Compound; Symmetry; Case; Theory; Ionization energy [eV]
Sr2ZnHfS5; Cmc21; (130) surface, ending in S over S and S, from the bulk band edges; HSE06; 6.2
tetragonal Hg2Cd2ZnTe5(1110); I-4m2; terminated by Hg2Cd2ZnTe5 over Hg2Cd2ZnTe5, from the bulk band edges; HSE06; 5.4
BaFe2(SeO3)4; P2/c; (001) surface, ending in O (out of SeO) over half a plane of Ba, Se (out of SeO) and O, from the bulk band edges; r²SCAN+U; 6.6
monoclinic ammonium metaarsenite (NH4AsO2); P21/c; (10-2) slab, terminated by H over N, from the bulk band edges; r²SCAN+rVV10; 4.9